Calculated properties

## ilmenite-type MgGeO3 in R-3, neutral v_O center
HSE06 results
change of the net moment by a vacancy: 0.00 μB

## tetragonal CoPt4 in I4/mmm, neutral v_Co center
r²SCAN results
change of the net moment by a vacancy: -2.6 μB

## tetragonal Sr4Nb3O10 in I4/mmm, neutral v_O center
r²SCAN results
change of the net moment by a vacancy: 0.00 μB

## orthorhombic MgZnSnO4 in Imma, neutral v_Zn center
r²SCAN results
change of the net moment by a vacancy: 2 μB

## rhombohedral UZrC2 in R-3m, neutral v_C center
LDA results
change of the net moment by a vacancy: 0.00 μB

## rhombohedral Zr3N2 in R-3c, neutral v_N center
r²SCAN results
change of the net moment by a vacancy: 0.00 μB

## cubic TcRhAl2 in Fm-3m, neutral v_Al center
r²SCAN results
change of the net moment by a vacancy: 0.00 μB

## delafossite CuInO2 in R-3m, neutral O vacancy
r²SCAN results
change of the net moment by a vacancy: 0.00 μB

## Ni-diopside (CaNiSi2O6), neutral v_O center
r²SCAN+U results
change of the net moment by a vacancy: 0.00 μB

## triclinic Cd2B2O5 in P-1, neutral v_O center
r²SCAN results
change of the net moment by a vacancy: 0.00 μB

## Cu2MgSnSe4 in I-42m, neutral Se vacancy
r²SCAN results
change of the net moment by a vacancy: 0.00 μB

## orthorhombic Ti2VC3 in Immm, neutral Va_C center
r²SCAN results
change of the net moment by a vacancy: 0.00 μB

## L12 ScRh3, neutral v_Rh center
r²SCAN results
change of the net moment by a vacancy: 0.00 μB

## cubic Ag3TaSe4 in P-43m, neutral v_Ta center
r²SCAN results
change of the net moment by a vacancy: 1 μB

## orthorhombic Ti5NbIr6 in Immm, neutral v_Ti center
r²SCAN results
change of the net moment by a vacancy: 0.00 μB

## orthorhombic Ca5Sb2Te2 in Cmce, neutral v_Ca center
r²SCAN results
change of the net moment by a vacancy: 0.00 μB

## rhombohedral Bi2Se3 in R-3m, neutral v_Se center
r²SCAN+rVV10 results
change of the net moment by a vacancy: 0.00 μB

## tetragonal Ag2HgSnTe4 in I-4, neutral v_Ag center
r²SCAN+rVV10 results
change of the net moment by a vacancy: 0.00 μB

## orthorhombic Fe3Pd5 in Cmmm, neutral v_Fe center
r²SCAN results
change of the net moment by a vacancy: -3.08 μB

## hexagonal CaNi2Si in P63/mmc, neutral v_Ni center
LDA results
change of the net moment by a vacancy: 0.00 μB

## Ruddlesden-Popper Ba2SnO4 in I4/mmm, neutral O vacancy
r²SCAN results
change of the net moment by a vacancy: 0.00 μB

## trigonal SrZn2As2 in P-3m1, neutral v_Zn center
r²SCAN results
change of the net moment by a vacancy: 0.00 μB

## Ag2SnTe3 in Cc, neutral Ag vacancy
r²SCAN results
change of the net moment by a vacancy: 0.00 μB

## Tl5Ag4Te4 in I4/m, neutral Ag vacancy
r²SCAN+rVV10 results
change of the net moment by a vacancy: 0.00 μB